1. fluorite-type Sn2Pt, (1 1 1) face, 7.4 Å film: DFT-PBEsol mean distance to the closest neighbouring atom 2.769 Å, slab thickness d between the centres of the outermost atoms 5.581 Å, shortest interatomic distance 2.734 Å
2. MgCdSSe (P3m1), (11-20) surface, 8.3 Å film: DFT-r2SCAN mean distance to the closest neighbouring atom 2.469 Å, slab thickness d between the centres of the outermost atoms 7.020 Å, shortest interatomic distance 2.372 Å